First-principles data

| Compound | Symmetry | System | Theory | Computed direct band gap [eV] | measured |
|---|---|---|---|---|---|
| RbLiSe | F-43m | - | PBE0 | 3.607 | - |
| HfZr2O6 | C2 | -1.2% uniaxial strain along [100] | PBE0@PBE | 6.939 | - |
| CdI2 | - | freestanding sheet, -1% biaxial strain in its plane | DFT (r2SCAN) | 3.109 | - |
| AlB2N3 | C2/m | - | rev-vdW-DF2 | 2.888 | - |
| rhombohedral Al2AsSb | R3m, #160 | - | PBE+D3(BJ) | 0.481 | - |
| ScIn2GaN4 | P3m1 | -1.2% biaxial strain in the (0001) plane | hybrid DFT (HSE06) | 1.847 | - |
| In3GaO6 | R3 | - | PBEsol+D3(BJ) | 1.417 | - |
| orthorhombic SnSiO4 | Cmmm, #65 | - | hybrid DFT (HSE06) | 3.713 | - |
| cristobalite-like BPO4 | - | +0.8% biaxial strain in the (001) plane | DFT-PBEsol | 7.426 | - |
| hexagonal K6ZnSe4 | P6_3mc, #186 | -0.75% biaxial strain in the (0001) plane | GLLB-SC | 4.437 | - |
| Si | - | - | PBE0@PBE | 3.913 | smallest direct gap 3.4 eV (298 K, at Γ) |
| triclinic SnGeSi2O8 | P1, #1 | +0.8% uniaxial strain along [001] | HSE06@PBE | 4.785 | - |